CaTlO6Br (P312), on the lattice of CaTlO6I by r2SCAN+D3(BJ)-ATM -> lowest optical phonon frequency at Γ (imaginary shown as negative) 50.47 1/cm
Fr2SbIBr4 (I4mm) by PET-MAD-S 1.6 (machine-learned potential) -> lowest optical phonon frequency at Γ (imaginary shown as negative) 17.92 1/cm
L10 VPt by PBEsol -> lowest optical phonon frequency at Γ (imaginary shown as negative) 175.1 1/cm
In3Al3P5N (No. 156) by r²SCAN -> lowest optical phonon frequency at Γ (imaginary shown as negative) 41.15 1/cm
Co2STe (No. 115) by r²SCAN -> lowest optical phonon frequency at Γ (imaginary shown as negative) 87.76 1/cm
HfSeH2 (R3m) by HISS -> lowest optical phonon frequency at Γ (imaginary shown as negative) 180.7 1/cm
Cd4SnS5 (No. 139) by PET-OMAD-S (machine-learned potential) -> lowest optical phonon frequency at Γ (imaginary shown as negative) 37.76 1/cm
TaV2C2 (Immm) by vdW-DF3-opt2 -> lowest optical phonon frequency at Γ (imaginary shown as negative) 147.0 1/cm
Li2CdSnTe4 (I-42m) by r²SCAN -> lowest optical phonon frequency at Γ (imaginary shown as negative) 41.47 1/cm
In2BiSbS6 (No. 31), under biaxial strain of -0.75% in the (100) plane by MACE-MPA-0 (machine-learned potential) -> lowest optical phonon frequency at Γ (imaginary shown as negative) 13.59 1/cm
Ca3Cd2Cu2As4 (No. 164), in the Ca3Mg2Cu2As4 lattice by PET-OMAD-S (machine-learned potential) -> lowest optical phonon frequency at Γ (imaginary shown as negative) 49.23 1/cm
Ca2PBr (No. 166) by LDA -> lowest optical phonon frequency at Γ (imaginary shown as negative) 87.97 1/cm